First-principles data

* solid Ge3NH9 (SMILES [GeH3][N]([GeH3])[GeH3]), molecular crystal, space group P-1, Z = 2 in the primitive cell, hypothetical structure based on the Si analogue: rev-vdW-DF2 dens. 2.365 g/cm³, lowest Γ-point optical phonon wavenumber 22 cm⁻¹
* TaN in P-6m2, random substitution of nitrogen by chlorine, N-site fraction 24%, overall site fraction 11.8/100: DFT (PBEsol) (remark: the lattice partly rebuilt itself on relaxing; a cell changed shape, which a film might not allow; not fully relaxed) volumetric mass density 13.9 g/cm³, (V − V$_{perfect}$)/V$_{perfect}$ at equal number of lattice sites (uncertainty ≥ 0.5 pp) 12.2 %
* ZrO$_2$ (polar orthorhombic Pca2₁) doped with Er on 12.5% of the cation sublattice and charge-balanced by vacancies on 3.12% of O sites, relaxed lattice parameters and positions (zero stress), one Zr$_{28}$Er$_4$O$_{62}$ SQS, no configurational averaging: r2SCAN+rVV10 (remark: a more distorted form of the stress-free polar phase is lower) crystallographic density 6.314 g/cm³, effective polar-mode frequency 290 cm⁻¹
* solid Gd(C11H20NO2)3 (C11H20NO2 has SMILES COCCN=C(C)C=C([O-])C(C)(C)C), molecular crystal, SG P21/c, 4 f.u./primitive cell: rev-vdW-DF2 dens. 1.387 g/cm³, lattice parameter along the unique axis 24.972 Å
* RhAl in Pm-3m, random substitution of aluminum by copper, Al-site fraction 12%, overall site fraction 6.1/100: DFT (PBEsol) volumetric mass density 8.55 g/cm³, (V − V$_{perfect}$)/V$_{perfect}$ at equal number of lattice sites (uncertainty ≥ 0.5 pp) -0.5 %
* TiN in Fm-3m, random substitution of titanium by aluminum, Ti-site fraction 6%, overall site fraction 2.9/100: DFT (PBEsol) volumetric mass density 5.43 g/cm³, (V − V$_{perfect}$)/V$_{perfect}$ at equal number of lattice sites (uncertainty ≥ 0.5 pp) -0.5 %
* P42/nmc tetragonal ZrO$_2$ containing 3.12% silicon on the metal sites, relaxed lattice parameters and positions (zero stress), one Zr$_{31}$SiO$_{64}$ SQS, no configurational averaging: r2SCAN+rVV10 crystallographic density 6.026 g/cm³, effective polar-mode frequency 228 cm⁻¹
* Pt$_2$Si in I4/mmm, anti-site disordering, degree of long-range order η = 0.75, 1 for perfect order, 0 for a random alloy: DFT (PBEsol) (remark: even the perfect host changes shape in PBEsol, so it may not keep this structure; the lattice partly rebuilt itself on relaxing; a cell changed shape, which a film might not allow) volumetric mass density 14.9 g/cm³, (V − V$_{perfect}$)/V$_{perfect}$ at equal number of lattice sites (uncertainty ≥ 0.5 pp) 2.0 %
* P21/c ZrO$_2$, on a (111) polar-phase template at +2% epitaxial strain, each phase in its own minimum-energy orientation: r2SCAN+rVV10 crystallographic density 6.030 g/cm³, effective polar-mode frequency 340 cm⁻¹
* wurtzite AlN doped with 33.3% In on the cation sites, film orientation (0001), 0% biaxial strain, Al$_{32}$In$_{16}$N$_{48}$ simulation cell, one quasi-random structure: r2SCAN+rVV10 crystallographic density 4.907 g/cm³, effective polar optical phonon frequency in the plane normal to c 586 cm⁻¹, effective polar phonon frequency for E ∥ c 548 cm⁻¹
* P42/nmc-phase Hf$_{0.5}$Zr$_{0.5}$O$_2$ with 6.25% La cation substitution, charge-compensated by vacancies on 1.56% of O sites, plus uncompensated vacancies on another 3.12% of O sites, relaxed lattice parameters and positions (zero stress), one Hf$_{15}$Zr$_{15}$La$_2$O$_{61}$ SQS, no configurational averaging: r2SCAN+rVV10 (remark: the tetragonal cell is distorted, and is tetragonal only on average) crystallographic density 8.116 g/cm³, effective polar-mode frequency 241 cm⁻¹
* wurtzite-type AlN with magnesium substituted on 8.33% and zirconium on 8.33% of the cation sites, film orientation (0001), -1% biaxial strain, Al$_{40}$Mg$_4$Zr$_4$N$_{48}$ simulation cell, one quasi-random structure: r2SCAN+rVV10 crystallographic density 3.553 g/cm³, effective polar optical phonon frequency in the plane normal to c 649 cm⁻¹, effective polar phonon frequency for E ∥ c 558 cm⁻¹